Computed values

When Sn3Br2I4 (P-3m1) is calculated with r2SCAN+rVV10, the electron effective mass is 0.41 mₑ.

We ran PBEsol on CaIn2SiO6 (Cc) (-3.6% biaxial strain in the (001) plane) and found that its electron effective mass is 0.33 mₑ.

We ran rVV10 on C8H12 (C2/c) (at 2 GPa) (remark: doubtful: two programs disagree under rVV10) and found that its electron effective mass is 1.32 mₑ.

We ran SOGGA on MgGaAlS3Se (Cm) and found that its electron effective mass is 0.29 mₑ.

We ran GFN1-xTB (tight binding) on SnGeSi4N8 (Pm) (-0.5% uniaxial strain along [100]) and found that its electron effective mass is 1.53 mₑ.

We ran r2SCAN on YCuS2 (P3m1) and found that its electron effective mass is 0.76 mₑ.

When K2Te5 (C2/m) is calculated with MS1 (remark: doubtful: the gap is so narrow that the bands may be inverted), the electron effective mass is 0.10 mₑ.

When UH2O4 (Cmce) (+3% biaxial strain in the (100) plane) is calculated with HSE06, the electron effective mass is 4.22 mₑ.